DFT results

Rb₂GdErS₄ (P3̄m1, No. 164) was studied in r2SCAN+rVV10 shifted to the HSE06 gap (remark: 4f levels left out), where its direct optical absorption onset E_onset at 1 μm⁻¹ equals 3.68 eV, its theoretical absorption threshold measured from the band-gap energy equals 0.43 eV, its direct optical absorption onset E_onset at 10 μm⁻¹ equals 3.90 eV, its direct optical absorption coefficient α at λ = 589 nm equals 0.00 per μm and its η_max of an ideal 0.5 μm thick solar cell (direct transitions only) equals 1.1 %.

C₈H₈N₆O₃ (P1̄, No. 2) was studied in r2SCAN+rVV10 shifted to the HSE06 gap, where its direct optical absorption onset E_onset at 1 μm⁻¹ equals 3.58 eV, its theoretical absorption threshold measured from the band-gap energy equals 0.11 eV, its direct optical absorption onset E_onset at 10 μm⁻¹ equals 3.60 eV, its direct optical absorption coefficient α at λ = 589 nm equals 0.00 per μm and its η_max of an ideal 0.5 μm thick solar cell (direct transitions only) equals 0.9 %.

Na₂YNpO₆ (P2₁/c, No. 14) was studied in r2SCAN shifted to the HSE06 gap, where its direct optical absorption onset E_onset at 1 μm⁻¹ equals 4.05 eV, its theoretical absorption threshold measured from the band-gap energy equals 0.90 eV, its direct optical absorption onset E_onset at 10 μm⁻¹ equals 4.17 eV, its direct optical absorption coefficient α at λ = 589 nm equals 0.00 per μm and its η_max of an ideal 0.5 μm thick solar cell (direct transitions only) equals 1.4 %.

Na₃AgCl₄ (I4/mmm, No. 139) was studied in r2SCAN shifted to the HSE06 gap, where its direct optical absorption onset E_onset at 1 μm⁻¹ equals 5.25 eV, its theoretical absorption threshold measured from the band-gap energy equals 1.60 eV, its direct optical absorption onset E_onset at 10 μm⁻¹ equals 5.77 eV, its direct optical absorption coefficient α at λ = 589 nm equals 0.00 per μm and its η_max of an ideal 0.5 μm thick solar cell (direct transitions only) equals 0.0 %.

Within r2SCAN shifted to the HSE06 gap, LiBaAcO₃ (Cmcm, No. 63) is found to have a direct optical absorption onset E_onset at 1 μm⁻¹ of 4.93 eV, a theoretical absorption threshold measured from the band-gap energy of 0.65 eV, a direct optical absorption onset E_onset at 10 μm⁻¹ of 5.72 eV, a direct optical absorption coefficient α at λ = 589 nm of 0.00 per μm and a η_max of an ideal 0.5 μm thick solar cell (direct transitions only) of 0.0 %.

C19H38O7 (P1) was studied in r2SCAN+rVV10 shifted to the HSE06 gap, where its direct optical absorption onset E_onset at 1 μm⁻¹ equals 6.99 eV, its theoretical absorption threshold measured from the band-gap energy equals 0.70 eV, its direct optical absorption onset E_onset at 10 μm⁻¹ equals 8.46 eV, its direct optical absorption coefficient α at λ = 589 nm equals 0.00 per μm and its η_max of an ideal 0.5 μm thick solar cell (direct transitions only) equals 0.0 %.

Within r2SCAN shifted to the HSE06 gap, Li₂Bi(CO₃)(PO₄) (P2₁, No. 4) is found to have a direct optical absorption onset E_onset at 1 μm⁻¹ of 5.38 eV, a theoretical absorption threshold measured from the band-gap energy of 0.14 eV, a direct optical absorption onset E_onset at 10 μm⁻¹ of 5.38 eV, a direct optical absorption coefficient α at λ = 589 nm of 0.00 per μm and a η_max of an ideal 0.5 μm thick solar cell (direct transitions only) of 0.0 %.

Within r2SCAN+rVV10 shifted to the HSE06 gap, (C2H5N4)(NO3) (Cc) is found to have a direct optical absorption onset E_onset at 1 μm⁻¹ of 5.67 eV, a theoretical absorption threshold measured from the band-gap energy of 0.22 eV, a direct optical absorption onset E_onset at 10 μm⁻¹ of 6.21 eV, a direct optical absorption coefficient α at λ = 589 nm of 0.00 per μm and a η_max of an ideal 0.5 μm thick solar cell (direct transitions only) of 0.0 %.

Within r2SCAN+rVV10 shifted to the HSE06 gap, C₁₆H₁₆ (P2₁/c, No. 14) is found to have a direct optical absorption onset E_onset at 1 μm⁻¹ of 3.27 eV, a theoretical absorption threshold measured from the band-gap energy of 0.01 eV, a direct optical absorption onset E_onset at 10 μm⁻¹ of 3.56 eV, a direct optical absorption coefficient α at λ = 589 nm of 0.00 per μm and a η_max of an ideal 0.5 μm thick solar cell (direct transitions only) of 2.4 %.

Within r2SCAN+rVV10 shifted to the HSE06 gap, GeBr2F10 (P21/c) is found to have a direct optical absorption onset E_onset at 1 μm⁻¹ of 5.34 eV, a theoretical absorption threshold measured from the band-gap energy of 0.41 eV, a direct optical absorption onset E_onset at 10 μm⁻¹ of 6.39 eV, a direct optical absorption coefficient α at λ = 589 nm of 0.00 per μm and a η_max of an ideal 0.5 μm thick solar cell (direct transitions only) of 0.0 %.

Within r2SCAN shifted to the HSE06 gap, Rb₂TbGaSi₄O₁₂ (C2/c, No. 15) (remark: 4f levels left out) is found to have a direct optical absorption onset E_onset at 1 μm⁻¹ of 6.73 eV, a theoretical absorption threshold measured from the band-gap energy of 0.80 eV, a direct optical absorption onset E_onset at 10 μm⁻¹ of 7.85 eV, a direct optical absorption coefficient α at λ = 589 nm of 0.00 per μm and a η_max of an ideal 0.5 μm thick solar cell (direct transitions only) of 0.0 %.

Within r2SCAN+U+rVV10 shifted to the HSE06 gap, FeCr₂O₈(NO₂) (C2/m, No. 12) is found to have a direct optical absorption onset E_onset at 1 μm⁻¹ of 3.18 eV, a theoretical absorption threshold measured from the band-gap energy of 0.05 eV, a direct optical absorption onset E_onset at 10 μm⁻¹ of 3.55 eV, a direct optical absorption coefficient α at λ = 589 nm of 0.00 per μm and a η_max of an ideal 0.5 μm thick solar cell (direct transitions only) of 2.9 %.

Within r2SCAN shifted to the HSE06 gap, rubidium tetraperoxotantalate (I4̄2m, No. 121) is found to have a direct optical absorption onset E_onset at 1 μm⁻¹ of 5.74 eV, a theoretical absorption threshold measured from the band-gap energy of 0.28 eV, a direct optical absorption onset E_onset at 10 μm⁻¹ of 6.02 eV, a direct optical absorption coefficient α at λ = 589 nm of 0.00 per μm and a η_max of an ideal 0.5 μm thick solar cell (direct transitions only) of 0.0 %.

Within r2SCAN+U shifted to the HSE06 gap, Ca₃Fe₂Mo₂O₁₂ (P1, No. 1) is found to have a direct optical absorption onset E_onset at 1 μm⁻¹ of 3.10 eV, a theoretical absorption threshold measured from the band-gap energy of 0.13 eV, a direct optical absorption onset E_onset at 10 μm⁻¹ of 3.33 eV, a direct optical absorption coefficient α at λ = 589 nm of 0.00 per μm and a η_max of an ideal 0.5 μm thick solar cell (direct transitions only) of 3.3 %.

C₄H₄O₄Pb (P2₁/c, No. 14) was studied in r2SCAN shifted to the HSE06 gap + SOC, where its direct optical absorption onset E_onset at 1 μm⁻¹ equals 4.64 eV, its theoretical absorption threshold measured from the band-gap energy equals 0.21 eV, its direct optical absorption onset E_onset at 10 μm⁻¹ equals 5.00 eV, its direct optical absorption coefficient α at λ = 589 nm equals 0.00 per μm and its η_max of an ideal 0.5 μm thick solar cell (direct transitions only) equals 0.0 %.

K₂CdCr₂O₈·2H₂O (P1̄, No. 2) was studied in r2SCAN shifted to the HSE06 gap, where its direct optical absorption onset E_onset at 1 μm⁻¹ equals 4.30 eV, its theoretical absorption threshold measured from the band-gap energy equals 0.16 eV, its direct optical absorption onset E_onset at 10 μm⁻¹ equals 4.39 eV, its direct optical absorption coefficient α at λ = 589 nm equals 0.00 per μm and its η_max of an ideal 0.5 μm thick solar cell (direct transitions only) equals 0.0 %.